Crystal	System	Functional	Remark	Infrared intensity (per cell, field normal to the surface) [km/mol]
otherwise hydrogen-saturated 2×1 silicon (001) surface	band of the symmetric B-H stretch of BH2 bonded to Ge and Si (one mode per cell) at the reacting site after the step B2H6(g) → BH3* + BH3(g) (at the two atoms of one dimer (bare Si and bare Ge)), in-plane cell area of 2.4 nm²	rev-vdW-DF2	not checked against measurements; the product may have lower forms	20